DFT results

Within r²SCAN+SOC, BaPdP [No. 187] (remark: doubtful) is found to have a density of states within about 0.4 eV of the Fermi energy of 0.670 states/eV per atom. Within HISS, Ca2Au3InGa4 [P-4m2] is found to have a density of states within about 0.4 eV of the Fermi energy of 0.348 states/eV per atom. Within LDA, Ca$_2$IrSi [No. 160] is found to have a density of states within about 0.4 eV of the Fermi energy of 0.749 states/eV per atom. Within rVV10, AuBe5-type UPt$_5$ is found to have a density of states within about 0.4 eV of the Fermi energy of 1.481 states/eV per atom, a spin polarisation near the Fermi level of 57.33 % and a largest atomic spin magnetic moment of 1.014 μ_B. Within HSE06, a neutral germanium vacancy defect in TiNi$_6$Ge [No. 123] (simulation box of 32 atoms) is found to have a density of states within about 0.4 eV of the Fermi energy of 0.523 states/eV per atom. A neutral aluminum vacancy defect in Y$_3$CuAl$_3$Ge$_2$ [No. 157] (simulation box of 27 atoms) was studied in HSE06, where its density of states within about 0.4 eV of the Fermi energy equals 0.356 states/eV per atom. Within PBEsol, a substitutional sulfur impurity at the arsenic site (site 1 of 2) in Ga$_3$NPAs [No. 8] (1 of 6 replaced) is found to have a density of states within about 0.4 eV of the Fermi energy of 0.093 states/eV per atom. Within r²SCAN, a substitutional fluorine impurity at the oxygen site (next to 1 Cr, 2 Ni and 1 Zn) in ZnCrNiO$_4$ [No. 74] (1 of 16 replaced) is found to have a density of states within about 0.4 eV of the Fermi energy of 0.331 states/eV per atom, a spin polarisation near the Fermi level of 99.57 %, a cell spin magnetic moment of 17 μ_B and a largest atomic spin magnetic moment of 2.430 μ_B.